Relaxed structures from a DFT study of an O vacancy near the interface of amorphous ZrO2 on amorphous SiO2

They can include metastable forms and reference structures, such as a clean host or a free molecule. Learned potentials proposed many of the starting structures, and made any amorphous part.

A periodic cell (O299Si70Zr80), relaxed in HSE06:
449
Lattice="11 11 0 -11 11 0 0 0 24.5741" pbc="T T T"
Zr -2.971 7.396 0.141
O -3.921 14.717 0.096
O 7.032 14.7 0.086
Zr -2.95 18.373 0.14
Si -2.982 13.39 0.205
Si 8.007 13.399 0.216
Zr -7.759 10.702 0.308
Zr 3.321 10.78 0.269
O 0.787 19.693 0.505
O 1.17 3.308 0.626
O 0.778 8.762 0.565
O 1.224 14.29 0.577
Zr -6.674 7.555 0.934
Zr 4.34 7.598 0.948
O -3.958 12.279 0.934
O 7.055 12.277 0.96
O -1.698 2.842 1.118
O -1.678 13.815 1.103
Zr -0.367 4.669 1.179
O -4.79 8.049 1.226
O 6.252 8.021 1.244
Zr -0.387 15.648 1.183
O -9.455 11.327 1.259
O 1.638 11.297 1.313
Zr -0.232 21.318 1.273
O -1.99 8.764 1.415
Zr -0.188 10.417 1.379
O -1.961 19.752 1.412
Zr -3.731 10.131 1.505
Zr 7.274 10.117 1.506
O -2.273 16.873 1.521
O -2.309 5.92 1.554
O -7.067 11.922 1.838
O -7.601 9.292 1.922
O 3.444 9.301 1.941
O 3.993 11.912 1.919
O -1.977 11.17 2.031
O 9.068 11.168 2.01
Zr 2.242 13.137 2.117
Zr -8.803 13.161 2.13
O 0.646 5.922 2.344
O 0.646 16.887 2.335
O 3.435 6.718 2.533
O -6.824 14.389 2.548
O 3.439 17.703 2.529
O 4.173 14.393 2.578
Zr -5.351 12.982 2.736
Zr 5.673 12.983 2.766
O -5.185 10.826 2.949
O 0.216 1.6 3.047
O 0.185 9.145 3.017
O 5.862 10.824 2.974
O 0.179 12.479 2.97
O -3.627 14.03 3.003
O 7.392 14.045 3.034
O 0.212 20.118 2.977
Zr -1.722 1.929 3.153
Zr -3.106 5.019 3.23
Zr -1.738 12.919 3.159
Zr -3.127 16.002 3.206
O -1.173 4.177 3.266
Zr 1.654 7.685 3.298
O 7.551 9.149 3.322
O -3.479 9.151 3.326
O -1.193 15.154 3.257
Zr 1.655 18.659 3.297
Zr -1.676 8.291 3.436
Zr -1.652 19.291 3.449
O 1.657 3.593 3.496
O 1.561 14.511 3.467
Zr -7.28 10.489 3.558
Zr 3.74 10.488 3.56
Zr 3.943 5.064 3.733
O -5.035 5.514 3.694
O -5.055 16.492 3.679
Zr 3.989 16.08 3.754
O -8.438 12.04 3.983
O 2.556 12.043 3.979
Zr 0.383 5.048 4.399
O -2.665 6.676 4.394
O -2.809 11.614 4.422
O 8.223 11.61 4.414
Zr 0.376 16.016 4.391
O -2.668 17.662 4.355
O -0.08 7.153 4.48
O -8.254 8.798 4.535
O -0.074 18.134 4.476
O 2.741 8.812 4.551
O 2.196 6.035 4.686
O -5.658 12.716 4.671
O 5.352 12.714 4.693
O 2.198 17.003 4.669
Zr -4.304 10.115 4.901
Zr 6.718 10.108 4.903
Zr 1.137 2.043 5.069
Zr 1.136 13.015 5.062
O -1 13.362 5.242
O -1.003 2.38 5.269
O -1.756 9.102 5.349
O -6.3 10.188 5.263
O 4.722 10.18 5.267
O 3.875 3.898 5.413
O 3.869 14.887 5.408
O -1.738 20.083 5.355
O -3.381 4.437 5.522
O -4.835 8.19 5.535
O 6.182 8.185 5.528
O -3.381 15.421 5.489
O 4.495 6.306 5.669
O -10.708 11.204 5.716
O 0.287 11.185 5.705
Zr -4.455 17.227 5.727
O 4.493 17.296 5.672
Zr -4.447 6.236 5.768
O 1.255 3.922 5.908
O 1.26 14.904 5.893
O -0.829 5.345 6.098
Zr -1.786 11.377 6.146
O -0.832 16.322 6.085
Zr -6.854 8.387 6.234
Zr 4.155 8.388 6.234
Zr 9.218 11.412 6.157
Zr -1.172 7.35 6.305
Zr -1.17 18.327 6.306
Zr -6.535 13.202 6.423
Zr 4.459 13.199 6.434
Zr -1.958 14.654 6.635
Zr -1.944 3.674 6.653
Zr 2.767 5.175 6.694
O -8.566 12.646 6.711
O 2.425 12.632 6.707
Zr 2.76 16.166 6.688
O -3.687 10.669 6.759
O 7.324 10.685 6.757
O -2.945 17.759 7.138
O -2.937 6.782 7.161
O 0.477 8.081 7.22
Zr -10.116 10.121 7.245
Zr 0.899 10.123 7.239
O -2.603 12.848 7.248
O 0.467 19.076 7.217
O 8.392 12.87 7.262
O -8.182 9.707 7.416
O 2.829 9.709 7.421
O 3.179 7.026 7.572
O -6.107 11.555 7.631
O 4.901 11.554 7.636
O 3.169 18.023 7.562
O -5.069 13.872 7.685
O 5.924 13.876 7.692
O -1.125 10.344 7.825
O 9.87 10.366 7.831
O 3.442 3.685 8.038
O -5.902 8.737 7.993
O 5.108 8.736 7.996
O 3.435 14.681 8.031
O 1.263 5.524 8.129
O 1.253 16.525 8.117
O 0.071 3.034 8.172
O -5.162 5.758 8.217
O 0.066 14.029 8.156
O -5.176 16.752 8.229
Zr -4.219 11.971 8.327
Zr 6.784 11.98 8.335
Zr 1.865 2.243 8.639
O -2.157 4.258 8.588
Zr 1.859 13.239 8.638
O -2.165 15.253 8.563
O -10.001 11.404 8.784
O 0.992 11.401 8.78
Zr 1.671 7.42 8.906
Zr 1.668 18.42 8.903
Zr -3.189 6.035 9.078
Zr -6.983 10.349 9.066
Zr 4.025 10.348 9.07
Zr -3.201 17.027 9.06
Zr -0.142 4.631 9.375
O -1.186 6.503 9.387
Zr -6.096 7.361 9.441
Zr 4.907 7.361 9.443
Zr -5.866 14.99 9.362
Zr 5.134 14.994 9.361
Zr -0.153 15.627 9.355
O -1.2 17.497 9.384
O 3.389 12.292 9.65
O -4.925 10.44 9.708
O 6.087 10.442 9.711
O -2.56 12.083 9.742
O -7.61 12.293 9.654
O 0.422 19.919 9.736
O -7.81 8.503 9.758
O 3.194 8.505 9.763
O 0.427 8.916 9.753
Zr -0.848 10.756 9.818
Zr 10.154 10.771 9.825
O 8.445 12.097 9.752
O -4.066 7.6 9.921
O 6.94 7.594 9.923
O 3.796 5.787 10.068
O 3.797 16.784 10.057
O -5 13.2 10.161
O 6.001 13.204 10.165
O -4.093 4.609 10.306
O -4.087 15.602 10.3
O 1.42 3.549 10.448
O 1.415 14.547 10.425
O 1.09 6.256 10.612
O 1.085 17.263 10.611
Zr -2.998 13.872 10.696
Zr 8.008 13.882 10.706
O -1.925 9.262 10.783
O 9.074 9.271 10.777
O -1.14 3.71 11.028
O -1.148 14.71 11.008
Zr -0.578 7.645 11.059
Zr -3.939 9.357 11.111
Zr 7.063 9.358 11.116
Zr -0.583 18.654 11.051
O -0.117 0.942 11.188
O -0.122 11.937 11.175
O -6.973 14.64 11.159
O 4.022 14.641 11.153
O -5.884 8.326 11.429
O 5.122 8.328 11.435
O -7.115 10.575 11.434
O 3.899 10.579 11.427
Zr 2.624 5.073 11.594
Zr -6.785 12.662 11.561
Zr 4.221 12.665 11.558
Zr 2.617 16.067 11.593
O -2.048 6.61 12.033
Zr 0.266 13.62 12.039
Zr 0.275 2.62 12.066
O -2.032 17.639 12.071
O -3.645 10.864 12.307
O 7.354 10.863 12.319
Si -6.808 9.292 12.362
Si 4.192 9.297 12.36
O -8.604 12.902 12.531
O 2.389 12.895 12.51
O -3.073 13.386 12.568
O 7.931 13.385 12.576
O 0.391 7.76 12.746
O 0.384 18.854 12.731
O -5.508 12.572 13.044
O 5.493 12.576 13.046
O -3.733 8.182 13.124
O 1.011 15.346 13.148
O 0.983 4.335 13.205
O 3.492 5.903 13.178
O 7.26 8.2 13.152
O -8.044 8.675 13.203
O 2.935 8.69 13.174
Si -3.952 12.167 13.195
Si 7.049 12.169 13.205
O 3.49 16.878 13.186
Si -2.613 7.019 13.463
Si -2.598 18.062 13.497
O -5.77 9.725 13.568
O 5.216 9.733 13.575
O 0.324 1.849 13.924
O 0.312 12.876 13.902
Si -9.137 12.415 14.014
Si 1.845 12.42 13.992
O 1.976 10.85 14.143
O -8.968 10.848 14.166
O -3.302 5.829 14.303
Si 0.064 7.564 14.303
Si -4.818 8.645 14.29
Si 6.172 8.669 14.315
Si 0.075 18.611 14.286
O -1.542 7.76 14.434
O -3.273 16.881 14.359
Si 4.323 6.053 14.549
Si 2.301 9.345 14.529
O -1.356 15.17 14.45
O -1.526 18.819 14.455
O -1.368 4.161 14.561
O -5.627 7.289 14.557
O 5.359 7.318 14.604
Si -8.665 9.341 14.558
Si 0.239 15.576 14.594
Si 4.332 17.028 14.55
Si 0.232 4.557 14.662
O -3.521 11.885 14.725
O 7.475 11.893 14.74
O -5.925 15.63 14.773
O 5.051 15.591 14.798
O 0.429 17.154 14.841
O 0.423 6.134 14.924
O 0.954 8.657 15.075
O -8.219 13.146 15.101
O 2.765 13.149 15.078
O 0.982 19.661 15.095
Si -2.589 15.775 15.331
Si -2.639 4.79 15.363
O -3.931 9.35 15.442
O 7.061 9.379 15.467
O 3.367 9.305 15.739
O -7.612 9.297 15.784
O -3.803 3.806 15.947
O 3.465 6.292 15.922
Si -3.365 10.825 15.911
Si 7.7 10.835 15.918
O -3.776 14.825 15.922
O 3.522 17.314 15.943
O 0.703 3.854 16.039
O 0.7 14.885 15.978
Si -5.391 14.931 16.137
Si 5.578 14.882 16.163
O 9.249 10.893 16.423
O -6.044 13.478 16.434
O -1.85 10.891 16.498
O 4.909 13.429 16.461
O -2.024 5.592 16.623
Si -7.579 13.001 16.572
Si 3.354 12.985 16.57
O -1.866 16.445 16.608
O 0.245 12.46 17.016
O 0.343 1.404 17.06
O -7.806 11.514 17.124
O 3.034 11.503 17.096
Si 3.356 9.94 17.222
O -4.295 11.242 17.154
O 6.897 11.258 17.244
Si 0.921 2.919 17.331
Si -7.641 9.932 17.267
Si 0.859 13.959 17.285
Si 4.166 6.197 17.386
O -5.93 15.841 17.384
O 5.049 15.784 17.417
Si 4.285 17.223 17.379
O 2.524 2.909 17.57
O -5.497 7.271 17.573
Si 10.035 11.63 17.645
O 2.458 13.913 17.552
O 5.226 7.377 17.703
Si -1.024 11.674 17.659
O 4.789 9.898 17.872
O -6.261 9.726 18.02
Si -2.047 5.735 18.221
O -8.684 9.126 18.201
O 2.406 9.059 18.18
Si -2.122 16.724 18.168
O -3.473 17.52 18.334
Si -4.851 10.36 18.366
Si 6.196 10.378 18.379
O -1.887 12.82 18.442
O 9.186 12.775 18.444
O 3.04 6.438 18.525
O 3.219 17.587 18.535
O 0.123 14.49 18.635
O 0.204 3.42 18.699
O -0.723 6.504 18.718
O -3.279 6.579 18.731
O -3.942 9.067 18.714
O -0.909 17.599 18.737
Si 6.399 7.512 18.806
Si -4.51 7.552 18.823
O 6.991 9.019 18.765
O 10.386 10.543 18.795
O -0.596 10.626 18.818
O -2.241 4.297 18.91
O -2.319 15.349 18.979
Si 2.613 7.848 19.244
Si -1.28 3.072 19.267
Si -1.336 14.116 19.258
Si 2.587 18.91 19.251
O -4.986 11.306 19.644
O 6.025 11.283 19.682
O 1.207 18.482 19.889
O 1.237 7.611 19.988
Si -0.303 7.231 20.092
Si -0.344 18.219 20.102
O 5.93 7.092 20.303
O -5.189 7.235 20.254
Si -1.087 10.215 20.309
Si 9.937 10.22 20.32
O 3.676 8.314 20.388
O -1.108 8.607 20.394
O -7.467 8.419 20.479
O -1.057 19.619 20.497
O -2.565 10.772 20.628
O 8.457 10.766 20.654
O -1.328 2.868 20.887
Si -3.97 11.517 20.861
Si 7.043 11.497 20.896
O -1.326 13.875 20.874
O -3.784 13.098 21.024
O 7.216 13.08 21.056
O -0.531 6.201 21.328
Si 4.734 7.509 21.318
Si -6.342 7.603 21.315
O -0.554 17.157 21.313
O -0.03 21.951 21.337
O -0.089 10.892 21.397
Si -2.628 13.858 21.847
Si -2.627 2.856 21.862
O 3.953 6.237 21.941
O 3.932 17.289 21.921
O -3.181 4.327 22.223
O 6.328 10.922 22.212
O -4.684 10.95 22.177
O -3.169 15.329 22.217
O -5.64 8.509 22.481
O 5.392 8.467 22.475
O 1.017 7.555 22.84
Si -10.521 11.328 22.818
Si 0.439 11.347 22.846
O 1.012 12.879 22.813
O 1.052 18.472 22.79
O 1.108 1.823 22.896
Si -0.357 6.643 22.878
O -5.762 15.208 22.906
O 5.214 15.233 22.86
Si -0.335 17.574 22.864
O 2.607 15.109 22.983
O 2.656 4.05 23.103
Si 3.902 5.107 23.127
O -9.254 10.238 23.14
Si 3.885 16.138 23.073
Si 6.124 9.71 23.222
Si -4.919 9.767 23.21
O 1.733 10.302 23.174
O -1.604 7.527 23.336
O -2.44 13.069 23.267
O 8.569 13.077 23.287
Si -4.305 4.63 23.36
Si -4.28 15.63 23.364
O -1.55 18.477 23.365
Si 1.984 13.81 23.737
Si 1.601 19.643 23.716
O -4.218 6.159 23.789
Si 1.587 8.711 23.774
O -4.194 17.166 23.764
Si 2.128 2.687 23.897
O -0.23 16.35 23.925
O -0.263 5.429 23.952
O 7.499 9.347 24.001
O -3.561 9.389 24.015
O 10.437 10.984 23.977
O -7.825 8.575 24.098
O 3.171 8.629 24.11
O -0.545 11.069 24.067
O 3.112 12.811 24.337
O -5.819 10.363 24.43
O 3.98 5.924 24.517
O 5.267 10.264 24.5
O 3.939 16.889 24.499
